Relaxed structures from a DFT study of interstitial N at the threading edge (a-type) dislocation in GaN (P63mc)

They can include metastable forms and reference structures, such as a clean host or a free molecule. Learned potentials proposed many of the starting structures, and made any amorphous part.

The defect in the dipole's cell (Ga340N341, charge +3, net moment 2 μB), relaxed in r2SCAN:
681
Lattice="27.1075 0 -0.0001 1.6682 27.6389 -0.0003 0 0 10.3674" pbc="T T T"
Ga 19.448 0.178 0.003
Ga 22.806 0.187 0.005
Ga 16.048 0.335 0.001
Ga 26.213 0.357 0.007
Ga 2.514 0.542 0.005
Ga 12.651 0.535 0
Ga 5.909 0.696 0.003
Ga 9.267 0.697 0.001
Ga 21.13 2.893 -0.001
Ga 24.451 2.943 0
Ga 0.718 3.092 0.001
Ga 4.136 3.286 0.001
Ga 7.598 3.458 0.002
Ga 3.338 8.732 -0.001
Ga 25.769 11.247 -0.001
Ga 24.225 13.965 0
Ga 27.219 14.177 -0.001
Ga 22.701 16.645 0.003
Ga 25.671 16.888 0.005
Ga 1.531 17.162 0.004
Ga 4.564 17.34 0.001
Ga 24.073 19.582 0.02
Ga 26.996 19.873 0.016
Ga 2.948 20.052 0.007
Ga 6.063 20.153 0.001
Ga 24.855 22.468 0.022
Ga 28.196 22.696 0.011
Ga 4.359 22.842 0.004
Ga 7.605 22.91 0
Ga 22.821 25.035 0.018
Ga 19.284 25.212 0.003
Ga 26.283 25.252 0.017
Ga 2.576 25.447 0.009
Ga 5.929 25.589 0.003
Ga 9.243 25.635 0
N 21.279 19.844 1.826
N 21.159 8.388 1.945
N 24.296 8.414 1.946
N 18.032 8.451 1.944
N 27.411 8.534 1.945
N 14.94 8.594 1.942
N 3.345 8.747 1.938
N 11.922 8.802 1.932
N 6.166 9.154 1.894
N 9.113 9.192 1.889
N 19.646 11.211 1.937
N 22.705 11.18 1.938
N 25.756 11.272 1.939
N 16.617 11.356 1.938
N 1.656 11.473 1.938
N 13.621 11.55 1.935
N 4.589 11.782 1.925
N 10.689 11.827 1.921
N 7.635 11.928 1.92
N 21.186 13.969 1.929
N 24.201 14.01 1.933
N 18.196 14.121 1.933
N 27.195 14.203 1.937
N 15.206 14.31 1.934
N 3.056 14.47 1.935
N 12.229 14.529 1.931
N 6.097 14.632 1.932
N 9.181 14.65 1.93
N 22.671 16.742 1.922
N 19.764 16.885 1.926
N 25.648 16.916 1.937
N 16.777 17.065 1.933
N 1.51 17.184 1.943
N 13.781 17.261 1.936
N 4.552 17.352 1.94
N 7.639 17.418 1.938
N 10.729 17.386 1.936
N 24.068 19.595 1.939
N 18.4 19.789 1.933
N 15.401 19.987 1.938
N 2.946 20.059 1.948
N 12.321 20.115 1.941
N 6.063 20.154 1.945
N 9.199 20.173 1.943
N 20.689 22.135 1.904
N 17.321 22.617 1.943
N 14.073 22.79 1.95
N 19.447 0.13 1.972
N 22.79 0.143 1.975
N 16.071 0.274 1.966
N 26.205 0.318 1.97
N 2.51 0.508 1.968
N 12.663 0.497 1.964
N 5.909 0.675 1.971
N 9.272 0.675 1.97
N 17.82 2.915 1.962
N 21.125 2.866 1.963
N 24.444 2.912 1.965
N 0.716 3.06 1.965
N 14.467 3.06 1.962
N 4.136 3.255 1.969
N 11.057 3.27 1.967
N 7.599 3.452 1.982
N 19.516 5.627 1.955
N 22.766 5.617 1.956
N 16.256 5.715 1.956
N 26.041 5.687 1.959
N 2.264 5.843 1.964
N 12.945 5.878 1.961
N 5.687 6.112 1.977
N 9.53 6.155 1.973
N 26.992 19.889 1.952
N 24.921 22.471 1.973
N 28.212 22.685 1.963
N 4.364 22.829 1.957
N 7.607 22.899 1.954
N 10.84 22.886 1.952
N 22.788 24.961 1.992
N 19.349 25.085 1.97
N 26.275 25.215 1.98
N 2.573 25.416 1.968
N 15.913 25.374 1.961
N 12.56 25.55 1.96
N 5.928 25.567 1.964
N 9.245 25.617 1.962
N 21.594 21.133 2.235
Ga 19.464 2.005 2.593
Ga 22.791 2.011 2.595
Ga 16.114 2.136 2.59
Ga 26.166 2.158 2.597
Ga 2.463 2.342 2.598
Ga 12.719 2.341 2.593
Ga 5.894 2.527 2.601
Ga 9.298 2.532 2.599
Ga 21.138 4.717 2.59
Ga 17.867 4.767 2.589
Ga 24.417 4.76 2.591
Ga 0.632 4.892 2.594
Ga 14.563 4.903 2.589
Ga 4.023 5.082 2.601
Ga 11.178 5.105 2.595
Ga 7.587 5.306 2.637
Ga 19.577 7.471 2.589
Ga 22.736 7.459 2.59
Ga 25.892 7.525 2.591
Ga 16.437 7.556 2.588
Ga 1.907 7.663 2.593
Ga 13.343 7.7 2.588
Ga 4.935 7.865 2.592
Ga 10.339 7.9 2.586
Ga 21.168 10.22 2.589
Ga 24.259 10.247 2.591
Ga 18.089 10.287 2.589
Ga 15.052 10.437 2.587
Ga 27.323 10.371 2.591
Ga 3.227 10.587 2.59
Ga 12.057 10.643 2.586
Ga 6.146 10.951 2.592
Ga 9.141 10.981 2.589
Ga 19.65 13.032 2.588
Ga 22.708 12.997 2.59
Ga 25.757 13.098 2.59
Ga 16.638 13.192 2.585
Ga 1.653 13.31 2.589
Ga 13.646 13.392 2.584
Ga 4.618 13.598 2.591
Ga 10.674 13.64 2.588
Ga 7.643 13.729 2.59
Ga 21.184 15.761 2.595
Ga 24.227 15.815 2.59
Ga 18.193 15.942 2.582
Ga 27.217 16.03 2.593
Ga 15.21 16.145 2.585
Ga 3.081 16.297 2.592
Ga 12.216 16.354 2.587
Ga 6.112 16.451 2.591
Ga 9.175 16.469 2.589
Ga 22.692 18.509 2.584
Ga 19.757 18.67 2.596
Ga 25.632 18.724 2.607
Ga 16.813 18.886 2.593
Ga 1.476 19.015 2.599
Ga 13.812 19.092 2.587
Ga 4.532 19.179 2.593
Ga 7.635 19.245 2.589
Ga 10.741 19.214 2.588
Ga 18.773 21.555 2.593
Ga 26.677 21.695 2.607
Ga 15.615 21.807 2.583
Ga 2.785 21.882 2.594
Ga 12.419 21.944 2.585
Ga 6.006 21.983 2.59
Ga 9.216 22.004 2.587
Ga 21.04 24.199 2.604
Ga 24.639 24.282 2.624
Ga 17.532 24.442 2.594
Ga 28.046 24.506 2.603
Ga 14.18 24.624 2.588
Ga 4.29 24.659 2.595
Ga 7.596 24.734 2.591
Ga 10.88 24.722 2.589
Ga 22.79 26.886 2.602
Ga 19.396 26.993 2.588
Ga 26.215 27.057 2.602
Ga 2.518 27.248 2.598
Ga 15.978 27.217 2.591
Ga 5.909 27.406 2.595
Ga 12.595 27.395 2.591
Ga 9.255 27.461 2.593
Ga 7.65 8.426 2.715
Ga 23.626 21.287 2.74
N 21.139 4.73 4.548
N 17.868 4.781 4.548
N 24.417 4.778 4.549
N 14.564 4.927 4.548
N 19.578 7.47 4.537
N 22.735 7.461 4.538
N 25.891 7.526 4.537
N 16.441 7.552 4.534
N 1.903 7.659 4.532
N 13.352 7.692 4.528
N 4.926 7.851 4.524
N 10.357 7.882 4.518
N 7.657 8.143 4.511
N 21.167 10.213 4.531
N 24.264 10.238 4.532
N 18.082 10.274 4.53
N 15.043 10.416 4.529
N 27.336 10.354 4.531
N 3.244 10.566 4.529
N 12.046 10.622 4.525
N 6.166 10.903 4.509
N 9.127 10.937 4.505
N 19.64 13.017 4.525
N 22.712 12.985 4.526
N 25.776 13.076 4.527
N 16.621 13.168 4.525
N 1.675 13.287 4.529
N 13.631 13.37 4.527
N 4.639 13.569 4.522
N 10.66 13.614 4.519
N 7.646 13.705 4.517
N 21.178 15.743 4.519
N 24.246 15.785 4.517
N 18.177 15.914 4.516
N 27.232 16.009 4.531
N 15.206 16.131 4.528
N 3.095 16.275 4.531
N 12.209 16.335 4.526
N 6.12 16.434 4.527
N 9.173 16.452 4.525
N 22.688 18.46 4.483
N 19.796 18.64 4.5
N 25.621 18.707 4.534
N 16.859 18.89 4.531
N 1.472 18.999 4.541
N 13.828 19.08 4.532
N 4.533 19.169 4.537
N 7.637 19.237 4.535
N 10.746 19.205 4.533
N 18.907 21.598 4.532
N 15.657 21.808 4.542
N 12.435 21.946 4.543
N 6.004 21.989 4.546
N 9.222 22.008 4.543
N 20.999 24.195 4.549
N 19.463 2.021 4.557
N 22.793 2.031 4.559
N 16.108 2.169 4.552
N 26.168 2.19 4.557
N 2.466 2.38 4.561
N 12.717 2.373 4.557
N 5.898 2.556 4.569
N 9.298 2.557 4.568
N 0.631 4.919 4.552
N 4.027 5.118 4.563
N 11.178 5.137 4.559
N 7.599 5.325 4.595
N 23.511 21.322 4.613
N 26.652 21.702 4.568
N 2.776 21.887 4.553
N 24.613 24.309 4.589
N 17.546 24.461 4.556
N 28.033 24.531 4.567
N 14.191 24.637 4.551
N 4.286 24.681 4.557
N 10.886 24.736 4.551
N 7.598 24.751 4.552
N 22.785 26.891 4.573
N 19.385 27.038 4.551
N 26.212 27.088 4.566
N 15.979 27.246 4.555
N 2.517 27.282 4.561
N 5.911 27.435 4.56
N 12.597 27.418 4.557
N 9.258 27.484 4.559
Ga 19.448 0.178 5.189
Ga 22.807 0.187 5.191
Ga 16.046 0.339 5.184
Ga 26.215 0.359 5.191
Ga 2.515 0.544 5.189
Ga 12.651 0.536 5.184
Ga 5.909 0.697 5.186
Ga 9.268 0.697 5.184
Ga 17.818 2.946 5.181
Ga 21.13 2.893 5.183
Ga 24.452 2.943 5.184
Ga 0.719 3.093 5.185
Ga 14.46 3.098 5.179
Ga 4.137 3.286 5.185
Ga 11.053 3.303 5.181
Ga 7.598 3.458 5.185
Ga 19.519 5.637 5.178
Ga 22.768 5.628 5.179
Ga 16.26 5.724 5.175
Ga 26.039 5.7 5.179
Ga 2.257 5.853 5.177
Ga 12.949 5.886 5.171
Ga 5.688 6.122 5.176
Ga 9.52 6.166 5.17
Ga 18.033 8.439 5.178
Ga 21.16 8.38 5.179
Ga 24.296 8.406 5.18
Ga 27.409 8.521 5.181
Ga 14.945 8.577 5.177
Ga 3.338 8.732 5.183
Ga 11.933 8.786 5.178
Ga 6.199 9.112 5.171
Ga 9.089 9.151 5.167
Ga 19.64 11.187 5.18
Ga 22.71 11.157 5.181
Ga 25.769 11.247 5.182
Ga 16.606 11.327 5.177
Ga 1.668 11.452 5.181
Ga 13.614 11.528 5.176
Ga 4.609 11.76 5.178
Ga 10.674 11.806 5.175
Ga 7.637 11.913 5.177
Ga 21.184 13.925 5.184
Ga 24.225 13.967 5.183
Ga 18.172 14.073 5.178
Ga 27.219 14.176 5.182
Ga 15.187 14.283 5.177
Ga 3.079 14.448 5.181
Ga 12.21 14.508 5.178
Ga 6.107 14.62 5.18
Ga 9.175 14.638 5.179
Ga 22.71 16.656 5.18
Ga 19.723 16.779 5.184
Ga 25.674 16.889 5.19
Ga 16.758 17.039 5.184
Ga 1.532 17.161 5.187
Ga 13.763 17.24 5.18
Ga 4.564 17.339 5.184
Ga 7.641 17.41 5.181
Ga 10.72 17.374 5.18
Ga 24.072 19.602 5.187
Ga 18.423 19.781 5.197
Ga 26.996 19.874 5.195
Ga 15.401 19.971 5.186
Ga 2.95 20.053 5.19
Ga 12.319 20.107 5.182
Ga 6.065 20.153 5.185
Ga 9.198 20.171 5.182
Ga 24.908 22.469 5.212
Ga 17.302 22.642 5.196
Ga 28.215 22.698 5.192
Ga 4.366 22.843 5.187
Ga 14.068 22.801 5.183
Ga 7.608 22.91 5.184
Ga 10.839 22.895 5.182
Ga 22.825 25.026 5.212
Ga 19.28 25.227 5.198
Ga 26.289 25.257 5.203
Ga 2.579 25.45 5.193
Ga 15.89 25.417 5.187
Ga 5.931 25.59 5.187
Ga 9.243 25.635 5.184
Ga 12.55 25.573 5.183
Ga 20.454 22.527 5.324
Ga 21.308 19.32 5.377
N 16.052 0.309 7.149
N 12.658 0.503 7.148
N 17.817 2.922 7.146
N 21.128 2.872 7.146
N 24.445 2.914 7.148
N 0.716 3.059 7.149
N 14.46 3.072 7.145
N 19.516 5.629 7.138
N 22.767 5.618 7.139
N 16.254 5.717 7.14
N 26.042 5.686 7.142
N 2.265 5.842 7.148
N 12.941 5.882 7.144
N 18.031 8.449 7.128
N 21.159 8.386 7.129
N 24.297 8.411 7.129
N 27.413 8.53 7.129
N 14.938 8.592 7.126
N 3.346 8.746 7.122
N 11.921 8.804 7.116
N 6.166 9.153 7.078
N 9.112 9.192 7.072
N 19.644 11.204 7.121
N 22.707 11.172 7.121
N 16.612 11.348 7.121
N 25.761 11.262 7.122
N 1.659 11.47 7.122
N 13.62 11.55 7.118
N 4.59 11.781 7.109
N 10.688 11.827 7.105
N 7.635 11.928 7.103
N 21.185 13.949 7.114
N 24.214 13.984 7.115
N 18.183 14.098 7.117
N 27.2 14.196 7.121
N 15.203 14.31 7.119
N 3.058 14.469 7.119
N 12.227 14.529 7.115
N 6.098 14.632 7.115
N 9.18 14.65 7.114
N 22.704 16.672 7.098
N 19.726 16.816 7.109
N 25.658 16.901 7.123
N 16.772 17.067 7.122
N 1.515 17.182 7.127
N 13.776 17.261 7.12
N 4.554 17.352 7.123
N 7.639 17.418 7.121
N 10.728 17.386 7.12
N 24.089 19.553 7.109
N 18.407 19.807 7.117
N 27.002 19.888 7.135
N 15.396 19.988 7.123
N 2.951 20.06 7.131
N 12.32 20.115 7.125
N 6.065 20.155 7.129
N 9.199 20.173 7.127
N 17.309 22.618 7.141
N 28.218 22.687 7.149
N 4.365 22.83 7.142
N 14.07 22.79 7.136
N 7.608 22.9 7.138
N 10.839 22.886 7.136
N 15.903 25.384 7.146
N 5.928 25.567 7.148
N 9.245 25.617 7.146
N 12.557 25.552 7.144
N 19.443 0.15 7.157
N 22.79 0.149 7.16
N 26.204 0.317 7.154
N 2.51 0.508 7.152
N 5.909 0.675 7.154
N 9.27 0.677 7.153
N 4.136 3.254 7.153
N 11.055 3.273 7.15
N 7.598 3.453 7.166
N 5.687 6.112 7.161
N 9.528 6.156 7.156
N 21.298 19.538 7.183
N 20.525 22.449 7.158
N 24.933 22.471 7.176
N 22.774 24.983 7.182
N 19.297 25.199 7.158
N 26.269 25.213 7.167
N 2.572 25.416 7.152
Ga 18.888 21.603 7.727
Ga 19.466 2.015 7.776
Ga 22.791 2.014 7.778
Ga 16.105 2.154 7.775
Ga 26.165 2.157 7.78
Ga 2.463 2.342 7.782
Ga 12.716 2.345 7.777
Ga 5.894 2.527 7.785
Ga 9.297 2.533 7.782
Ga 21.139 4.72 7.774
Ga 17.866 4.771 7.772
Ga 24.418 4.76 7.775
Ga 0.632 4.891 7.777
Ga 14.559 4.91 7.773
Ga 4.024 5.081 7.785
Ga 11.176 5.107 7.779
Ga 7.587 5.306 7.821
Ga 19.576 7.471 7.773
Ga 22.736 7.458 7.774
Ga 25.893 7.523 7.775
Ga 16.436 7.556 7.772
Ga 1.908 7.661 7.777
Ga 13.341 7.701 7.772
Ga 4.936 7.864 7.776
Ga 10.339 7.901 7.77
Ga 21.168 10.217 7.773
Ga 24.261 10.243 7.774
Ga 18.086 10.284 7.772
Ga 15.049 10.434 7.771
Ga 27.327 10.365 7.775
Ga 3.228 10.585 7.774
Ga 12.056 10.644 7.769
Ga 6.146 10.95 7.776
Ga 9.14 10.981 7.773
Ga 19.646 13.024 7.771
Ga 22.711 12.989 7.773
Ga 25.766 13.085 7.774
Ga 16.629 13.182 7.769
Ga 1.657 13.307 7.773
Ga 13.643 13.393 7.768
Ga 4.62 13.597 7.775
Ga 10.673 13.64 7.771
Ga 7.643 13.729 7.774
Ga 21.182 15.749 7.765
Ga 24.242 15.784 7.775
Ga 18.176 15.918 7.769
Ga 27.226 16.022 7.776
Ga 15.206 16.148 7.768
Ga 3.085 16.296 7.776
Ga 12.214 16.354 7.77
Ga 6.113 16.451 7.774
Ga 9.175 16.469 7.772
Ga 22.7 18.446 7.768
Ga 19.769 18.634 7.756
Ga 25.652 18.707 7.787
Ga 16.833 18.905 7.766
Ga 1.484 19.014 7.781
Ga 13.814 19.093 7.77
Ga 4.535 19.179 7.776
Ga 7.636 19.245 7.773
Ga 10.74 19.214 7.771
Ga 26.692 21.693 7.793
Ga 15.628 21.811 7.761
Ga 2.788 21.882 7.779
Ga 12.42 21.945 7.768
Ga 6.006 21.984 7.774
Ga 9.216 22.004 7.771
Ga 20.968 24.206 7.757
Ga 24.614 24.287 7.801
Ga 17.535 24.451 7.761
Ga 28.042 24.508 7.785
Ga 14.179 24.625 7.77
Ga 4.289 24.66 7.778
Ga 7.596 24.734 7.775
Ga 10.88 24.722 7.772
Ga 22.783 26.889 7.779
Ga 19.375 27.038 7.775
Ga 26.211 27.057 7.784
Ga 2.517 27.248 7.782
Ga 15.974 27.225 7.773
Ga 5.908 27.406 7.779
Ga 12.594 27.396 7.775
Ga 9.255 27.462 7.777
Ga 7.65 8.426 7.899
Ga 23.69 21.221 7.883
N 19.463 2.022 9.742
N 22.792 2.031 9.743
N 16.108 2.168 9.739
N 26.166 2.188 9.741
N 2.466 2.379 9.744
N 12.717 2.373 9.741
N 21.139 4.73 9.733
N 17.868 4.781 9.732
N 24.417 4.777 9.733
N 0.631 4.919 9.736
N 14.564 4.927 9.733
N 4.027 5.117 9.746
N 11.178 5.136 9.743
N 19.578 7.47 9.721
N 22.735 7.461 9.722
N 25.891 7.526 9.721
N 16.441 7.552 9.718
N 1.903 7.658 9.716
N 13.352 7.691 9.712
N 4.925 7.85 9.707
N 10.357 7.882 9.701
N 7.657 8.143 9.695
N 21.166 10.213 9.715
N 24.264 10.238 9.716
N 18.082 10.274 9.714
N 15.043 10.416 9.713
N 27.336 10.353 9.716
N 3.244 10.566 9.713
N 12.046 10.622 9.709
N 6.166 10.903 9.693
N 9.127 10.936 9.689
N 19.638 13.015 9.709
N 22.713 12.984 9.711
N 25.777 13.074 9.713
N 16.621 13.168 9.711
N 1.675 13.288 9.714
N 13.63 13.369 9.71
N 4.639 13.569 9.706
N 10.659 13.613 9.703
N 7.646 13.705 9.701
N 21.177 15.74 9.699
N 24.244 15.781 9.709
N 18.18 15.916 9.71
N 27.231 16.011 9.715
N 15.203 16.129 9.711
N 3.095 16.276 9.715
N 12.208 16.335 9.71
N 6.119 16.434 9.711
N 9.173 16.452 9.709
N 22.72 18.427 9.696
N 19.771 18.628 9.698
N 25.622 18.714 9.719
N 16.847 18.888 9.712
N 1.47 19.001 9.725
N 13.823 19.079 9.716
N 4.531 19.17 9.721
N 7.636 19.238 9.718
N 10.744 19.205 9.717
N 23.386 21.294 9.747
N 18.888 21.582 9.716
N 15.653 21.806 9.728
N 2.762 21.887 9.738
N 12.434 21.946 9.727
N 5.999 21.989 9.731
N 9.22 22.008 9.727
N 17.548 24.461 9.737
N 28.026 24.526 9.75
N 14.191 24.637 9.735
N 4.283 24.68 9.741
N 10.886 24.736 9.734
N 7.597 24.751 9.736
N 19.385 27.036 9.749
N 26.207 27.084 9.75
N 15.98 27.246 9.739
N 2.515 27.28 9.745
N 5.91 27.434 9.744
N 12.597 27.418 9.741
N 9.257 27.484 9.742
N 5.898 2.555 9.753
N 9.297 2.557 9.752
N 7.599 5.325 9.779
N 26.609 21.696 9.754
N 20.99 24.206 9.762
N 24.593 24.302 9.769
N 22.782 26.894 9.757
Ga 21.324 19.487 10.249
Ga 20.505 22.455 10.276
Ga 17.818 2.945 10.364
Ga 14.46 3.097 10.364
Ga 11.053 3.303 10.364
Ga 19.519 5.637 10.362
Ga 22.768 5.628 10.363
Ga 16.26 5.724 10.359
Ga 26.039 5.699 10.363
Ga 2.257 5.853 10.361
Ga 12.95 5.886 10.356
Ga 5.688 6.121 10.36
Ga 9.52 6.166 10.354
Ga 18.033 8.439 10.362
Ga 21.16 8.38 10.363
Ga 24.296 8.406 10.364
Ga 27.409 8.521 10.366
Ga 14.945 8.577 10.362
Ga 11.933 8.786 10.362
Ga 6.199 9.112 10.355
Ga 9.089 9.151 10.35
Ga 19.64 11.186 10.363
Ga 22.709 11.157 10.365
Ga 16.606 11.328 10.362
Ga 1.668 11.452 10.365
Ga 13.614 11.528 10.36
Ga 4.609 11.76 10.362
Ga 10.674 11.806 10.359
Ga 7.637 11.913 10.361
Ga 21.182 13.924 10.363
Ga 18.174 14.075 10.361
Ga 15.186 14.283 10.36
Ga 3.079 14.448 10.366
Ga 12.21 14.508 10.361
Ga 6.107 14.62 10.364
Ga 9.175 14.638 10.362
Ga 19.734 16.791 10.36
Ga 16.756 17.037 10.36
Ga 13.762 17.239 10.363
Ga 7.64 17.41 10.365
Ga 10.719 17.374 10.364
Ga 18.406 19.771 10.364
Ga 15.395 19.97 10.364
Ga 12.316 20.107 10.365
Ga 9.197 20.171 10.366
Ga 17.298 22.644 10.354
Ga 14.067 22.801 10.362
Ga 10.837 22.895 10.365
Ga 15.892 25.416 10.366
Ga 12.55 25.573 10.366
